Task: estimate the r2SCAN result for Pb2RuNbO6 [P4/mbm] (remark: doubtful: it includes the strain energy of another functional's geometry).
Answer: relative energy E_rel (reference: I4/m ordering) 0.905 meV/atom